Calculated properties

formula, space group, theory, remark, result
Rb11Na6MoBi5Cl, P31m, r2SCAN+rVV10, the magnetic order is undecided, largest atomic moment 2.98 μB; magnetisation 0.06 T; lead of parallel spins over the best other order -6 meV per magnetic atom
OsIrSiP7, P21, DFT (r2SCAN), -, electronic permittivity by r2SCAN 14.91
NdMg2Ni9, R-3m, DFT (r2SCAN), -, shear modulus 69 GPa; Young's modulus 178 GPa
Ti24S25, C2, DFT (r2SCAN), -, bulk modulus 138 GPa